Calculated properties

Crystal; Space group; Case; Functional; Result
NiO₈P₂Ti; C2/m; element: Li; r2SCAN+U; "mean binding energy of lithium atoms in the host's interstices 2.76 eV; average lithium insertion voltage 2.76 V; ΔV/V0 on Li insertion 3.8 %; ΔE vs. competing phases (Li-filled host) 45 meV atom⁻¹"
MoO₁₀TiV₂; Pmn2₁; element: Li; r2SCAN+U; "mean binding energy of lithium atoms in the host's interstices 3.05 eV; average lithium insertion voltage 3.05 V; ΔV/V0 on Li insertion -5.6 %; number of Li atoms inserted per formula unit 1; ΔE vs. competing phases (Li-filled host) 35 meV atom⁻¹"